According to rVV10, VZr2S3Se3 in P3m1 has a net magnetization of 0.1 μB/atom.

According to PBEsol, ZrNi2Cu3 in P6/mmm (keeping the ZrNi2Zn3 lattice) has a net magnetization of 0.0 μB/atom.